Computed values

With DFT (r2SCAN), we obtain for a Ruddlesden-Popper Sr2TiO4(001) slab (I4/mmm) an IP of 4.18 eV. With DFT (r2SCAN), we obtain for a Li3Nd2ErSe2S4(0001) slab (P-3m1) (remark: 4f levels left out) an IP of 4.70 eV. Calculations on a pyrochlore Y2Ti2O7(110) slab (Fd-3m) with DFT (r2SCAN) yield an IP of 5.90 eV. With DFT (r2SCAN), we obtain for a Mg2TiO4(010) slab (Pnma) an IP of 5.90 eV.